Simulation summary

We ran r²SCAN on an O atom (bonded to 1 In, 1 Ga and 1 Zn; 2.67 Å from the defect) at an O vacancy holding one H (charge +1; as H on metal; the missing O was bonded to 3 In and 1 Zn; nearest metals In at 2.1 Å, In at 2.3 Å, In at 2.4 Å, Zn at 2.4 Å and Zn at 3.0 Å) in amorphous InGaZnO4 (remark: not checked against measurements; a learned potential made the glass; without the cell's charged background, about 0.2 eV higher per unit of positive charge; with the core hole its sign may differ) and found that its ΔE_B(O 1s, initial state) with respect to the pristine-film O average is 0.42 eV and its initial-state contribution to the O 1s binding energy shift, referenced to the same atom with no defect present is 0.37 eV.